PtPdSi2 (space group Pmn21), -1.6% biaxial strain in the (001) plane by DFT-LDA => longest Pt–neighbour distance in the first coordination sphere 2.887 Å, ε⊥ (normal to the (001) plane) 1.669 %